First-principles data

DFT (r2SCAN) predicts that a pair made of a C-on-Si antisite defect and P at the Si position in 4H-silicon carbide (4H host, defect of charge +1 at the Si site having 4 C atoms between 1.88 and 1.89 Å away) (remark: such values missed their lab check; the frozen core may make Si's shifts 10 to 20% too large) has an initial-state Si 2p binding-energy shift from the perfect crystal (mean over 2 atoms 2.6 Å from the defect's centre) of 0.47 eV, an initial-state Si 2p binding-energy shift from the perfect crystal (mean over 2 atoms 3.4 Å from the defect's centre) of 0.32 eV, an initial-state Si 2p binding-energy shift from the perfect crystal (mean over 2 atoms 4.0 Å from the defect's centre) of 0.30 eV, an initial-state Si 2p binding-energy shift from the perfect crystal (one atom 4.5 Å from the defect's centre) of 0.31 eV and an initial-state Si 2p binding-energy shift from the perfect crystal (one atom 4.6 Å from the defect's centre) of 0.54 eV.
scalar-relativistic MP2 gives the isolated neutral Ti–Sb diatomic system (lowest electronic state found, unrestricted calculation) (remark: less sure, as one determinant describes the pair poorly; unlike r2SCAN's) a net number of unpaired spins (1.8 Å apart) of 1 and a net number of unpaired spins (2 Å apart) of 3.
rev-vdW-DF2 predicts that O loss from CO₂* to give CO* and O* on the Si-terminated (10-11) facet of hexagonal-phase MoSi₂ (remark: not checked against measurements) has a reaction energy (each species adsorbed separately) of -1.01 eV.
r²SCAN+rVV10 gives a single Cu adatom on Ta(110) with Al in a quarter of its top layer (remark: the added element's arrangement is assumed) a distance to the nearest Ta atom (at the easiest hop's saddle) of 2.51 Å, a height above the clean surface's outermost atom (at the easiest hop's saddle) of 1.93 Å, a Bader charge (at the easiest hop's saddle) of -0.41 e and a magnitude of its Hirshfeld spin moment (at the easiest hop's saddle) of 0.00 μB.
BEEF-vdW on rescaled rev-vdW-DF2 geometries gives an adatom of oxygen on the NbSi₂(10-12) surface terminated by silicon atoms (most favorable site, 1.0 O atoms nm⁻²) (remark: the same calculation in rev-vdW-DF2 missed its lab check on pure metals) an adsorption energy (O taken from gaseous H2O minus H2, negative if exothermic) of -1.40 eV.
ωB97M-V/SMD//B3LYP-D4 with 12 explicit outer waters and a learned potential's vibrations predicts that the aqueous conversion of [Ti(C4H3O6)(OH)2(H2O)]⁻ (octahedral, singlet, ligand bound by 1 alcohol O and 2 carboxyl O, protonated at alcohol O) to [Ti(C4H3O6)(OH)2(H2O)2]⁻ (octahedral, singlet, ligand bound by 1 alcohol O and 1 carboxyl O, protonated at alcohol O) (balanced by liquid water; ligand, in any protonation state: L-tartrate) (remark: not checked against measurements; unsure by about 10 kJ/mol) has a standard Gibbs energy change at 25 °C of 14.0 kJ/mol.
HSE06 at r²SCAN's lattice predicts that a pair made of S at the O position and Sn at the Zn position in B4 zinc oxide (charge +2, C3v symmetry, local vibrational mode: the highest of 2 found about its light atoms, mainly a stretch of Sn-S, in a phonon gap) (remark: its lab check passed, but had no case like this; further local modes may be missing) has a harmonic wavenumber of 346 cm-1.
hybrid DFT (HSE06) predicts that Zr₂Au (space group I4/mmm, No. 139) (r2SCAN-relaxed structure) (remark: the lattice has imaginary phonons at 295 K in one or more functionals) has a mean Fermi velocity of 6.18 ×10⁵ m/s.
HSE06 on r²SCAN+rVV10 geometries predicts that antipolar orthorhombic ZrO₂ (Pbca) with 12.5 cat.% La, 6.25 cat.% Ti and charge-compensating oxygen vacancies (3.12% of O sites) (fully relaxed, single Zr₂₆La₄Ti₂O₆₂ SQS) (remark: not checked against measurements) has a calculated band gap (counting any defect levels) of 4.82 eV.
B3LYP-D4/C-PCM with no outer waters gives C₆H₅O₃(1−) (solvent: water) (singlet; ligand, in any protonation state: maltolate) a zero-point energy of 259.9 kJ/mol.
optB88-vdW//r²SCAN+rVV10 predicts that the reaction [C4H9S]* + Mo(cht)(CO)3 → [C4H9S]Mo(cht)(CO)2* + CO (Mo(cht)(CO)3 = tricarbonyl(cycloheptatriene)molybdenum) at a full inhibitor layer of butanethiol (bound by BuSH → C4H9S* + ½ H2; 5.9 per nm²), less one molecule per cell, on clean molybdenum (110) surface (cell footprint 1.54 nm²) (remark: not checked against measurements; a structure isn't fully relaxed; from a constrained structure, not a true saddle) has a transition-state energy (relative to the separated reactants) of 4.16 eV and an activation barrier (from the adsorbed state) of 5.07 eV.
r²SCAN ΔSCF gives a Ti atom (bonded to 5 N at 2.04 to 2.14 Å; in the electrode's outer plane) in a stack of TiN(001)/amorphous ZrO₂/TiN(001) (remark: atoms' shifts narrowly missed their lab check; one small model of the interface; the stack has a lower, rebuilt form) a core-level Ti 2p3/2 binding energy (from the Fermi level, calibrated to one measured line) of 455.05 eV and a core-level Ti 2p binding-energy shift (relative to the mean line inside the electrode) of -0.08 eV.
B2GP-PLYP-D3(BJ)//ωB97X-D3(BJ) predicts that the gas-phase dissociative ionization e⁻ + Zr(SMe)4 → Zr(SMe)3⁺ (rearranged) + SMe + 2 e⁻ (remark: not checked against measurements) has a thermochemical threshold energy at 0 K of 10.00 eV.
G₀W₀@r²SCAN + r²SCAN relaxation energies gives interstitial Al in β-silicon nitride (space group P6₃/m, No. 176) (remark: a lower state may be missing; the guest may have taken a host atom's site; the host's gap may be too narrow; not converged with the cell's size; not checked against measurements) a transition level above valence band (+1/0) of 3.49 eV, a transition level above valence band (0/-1) of 4.48 eV and a transition level above valence band (-1/-3) of 5.44 eV.
hybrid DFT (HSE06) gives OH on S's site in free-standing monolayer 1T-PtS2 (remark: such values missed their lab check) a transition level above valence band (+1/0) of 1.39 eV, a transition level below conduction band (+1/0) of 1.30 eV, a transition level relative to the vacuum level (+1/0) of -5.62 eV, a transition level above valence band (0/-1) of 2.22 eV, a transition level below conduction band (0/-1) of 0.46 eV and a transition level relative to the vacuum level (0/-1) of -4.79 eV.
DFT (PBEsol) predicts that rutile TiO₂ codoped with 2 P_Ti and 2 N_O per 8 f.u. (most stable of the configurations tested, unstressed, C2 space group) (remark: not checked against measurements; the rutile cell is partly reconstructed) has a calculated band gap of 2.39 eV.